* Sc5IrAl4 (P4/mmm): DFT (r2SCAN) electrons per atom (filled shells, Sc 3d) 2.0, band centre from the Fermi level (filled shells, Sc 3d) -2.15 eV, electrons per atom (filled shells, Ir 5d) 8.0, band centre from the Fermi level (filled shells, Ir 5d) -3.10 eV, electrons per atom (filled shells, Al 3p) 2.4, band centre from the Fermi level (filled shells, Al 3p) -2.72 eV
* PdPt6Zn5 (Immm): DFT (r2SCAN) electrons per atom (filled shells, Pd 4d) 9.4, band centre from the Fermi level (filled shells, Pd 4d) -2.70 eV, electrons per atom (filled shells, Pt 5d) 9.3, band centre from the Fermi level (filled shells, Pt 5d) -3.13 eV, electrons per atom (filled shells, Zn 3d) 10, band centre from the Fermi level (filled shells, Zn 3d) -7.19 eV
* TiNbAu (P21/m): DFT (r2SCAN) electrons per atom (filled shells, Ti 3d) 2.9, band centre from the Fermi level (filled shells, Ti 3d) -1.46 eV, electrons per atom (filled shells, Nb 4d) 4.4, band centre from the Fermi level (filled shells, Nb 4d) -1.80 eV, electrons per atom (filled shells, Au 5d) 9.6, band centre from the Fermi level (filled shells, Au 5d) -5.27 eV
* Y2Ge9 (Pmmn): DFT (r2SCAN) electrons per atom (filled shells, Y 4d) 2.1, band centre from the Fermi level (filled shells, Y 4d) -2.90 eV, electrons per atom (filled shells, Ge 4s) 1.4, band centre from the Fermi level (filled shells, Ge 4s) -8.52 eV, electrons per atom (filled shells, Ge 4p) 2.6, band centre from the Fermi level (filled shells, Ge 4p) -3.62 eV
* KSb4F13 (I4/m): r2SCAN+rVV10 electrons per atom (filled shells, K 3p) 6.0, band centre from the valence band top (filled shells, K 3p) -9.84 eV, electrons per atom (filled shells, Sb 5s) 1.7, band centre from the valence band top (filled shells, Sb 5s) -4.69 eV, electrons per atom (filled shells, Sb 5p) 1.2, band centre from the valence band top (filled shells, Sb 5p) -3.26 eV
* CuSb6O8(SO4)2 (P-1): r2SCAN+rVV10 electrons per atom (filled shells, O 2p) 5.0, band centre from the valence band top (filled shells, O 2p) -3.51 eV, electrons per atom (filled shells, S 3p) 1.2, band centre from the valence band top (filled shells, S 3p) -6.59 eV
* Zr3IrPt2Al3 (P-62m): DFT (r2SCAN) electrons per atom (filled shells, Al 3p) 2.3, band centre from the Fermi level (filled shells, Al 3p) -3.43 eV
* Li2SrSnBr6 (C2/c): r2SCAN+rVV10 electrons per atom (filled shells, Sn 5s) 1.9, band centre from the valence band top (filled shells, Sn 5s) -4.73 eV, electrons per atom (filled shells, Sn 5p) 1.4, electrons per atom (filled shells, Br 4p) 5.6, band centre from the valence band top (filled shells, Br 4p) -2.11 eV
* Ti5VMn4 (P4/mmm): DFT (r2SCAN) electrons per atom (filled shells, Ti 3d) 3.0, band centre from the Fermi level (filled shells, Ti 3d) -1.64 eV, electrons per atom (filled shells, V 3d) 3.9, band centre from the Fermi level (filled shells, V 3d) -1.55 eV, electrons per atom (filled shells, Mn 3d) 5.8, band centre from the Fermi level (filled shells, Mn 3d) -2.09 eV
* BiRh2O5 (Pnma): DFT (r2SCAN) electrons per atom (filled shells, Bi 6s) 1.7, band centre from the Fermi level (filled shells, Bi 6s) -9.01 eV, electrons per atom (filled shells, Bi 6p) 1.2, band centre from the Fermi level (filled shells, Bi 6p) -4.92 eV, electrons per atom (filled shells, Rh 4d) 7.2, band centre from the Fermi level (filled shells, Rh 4d) -2.91 eV
* Co4Ni (I4/m): DFT (r2SCAN) electrons per atom (filled shells, Co 3d) 7.7, band centre from the Fermi level (filled shells, Co 3d) -2.97 eV, electrons per atom (filled shells, Ni 3d) 8.8, band centre from the Fermi level (filled shells, Ni 3d) -2.42 eV
* GdCo2In (Pmma): DFT (r2SCAN) electrons per atom (filled shells, Gd 5d) 2.4, band centre from the Fermi level (filled shells, Gd 5d) -2.51 eV, electrons per atom (filled shells, Gd 4f) 7.0, band centre from the Fermi level (filled shells, Gd 4f) -5.37 eV, electrons per atom (filled shells, Co 3d) 7.7, band centre from the Fermi level (filled shells, Co 3d) -2.78 eV
* Ba2Ag12Sb7 (P-3): DFT (r2SCAN) electrons per atom (filled shells, Ba 5p) 6.0, band centre from the Fermi level (filled shells, Ba 5p) -13.89 eV, electrons per atom (filled shells, Ag 4d) 9.8, band centre from the Fermi level (filled shells, Ag 4d) -4.85 eV, electrons per atom (filled shells, Sb 5s) 1.8, band centre from the Fermi level (filled shells, Sb 5s) -9.40 eV
* CsNbB2O6 (Pmn21): DFT (r2SCAN) electrons per atom (filled shells, Cs 5p) 6.0, band centre from the valence band top (filled shells, Cs 5p) -6.00 eV, electrons per atom (filled shells, Nb 4d) 2.6, band centre from the valence band top (filled shells, Nb 4d) -3.48 eV, electrons per atom (filled shells, B 2p) 1.1, band centre from the valence band top (filled shells, B 2p) -4.47 eV
* Pt9Cu2In (P4/mmm): DFT (r2SCAN) electrons per atom (filled shells, In 5p) 2.1, band centre from the Fermi level (filled shells, In 5p) -4.90 eV
* Rb3Na2AuP2 (P63/mmc): r2SCAN+rVV10 electrons per atom (filled shells, Rb 4p) 6.0, band centre from the valence band top (filled shells, Rb 4p) -12.21 eV, electrons per atom (filled shells, Au 5d) 9.7, band centre from the valence band top (filled shells, Au 5d) -4.15 eV, electrons per atom (filled shells, P 3p) 4.6, band centre from the valence band top (filled shells, P 3p) -1.24 eV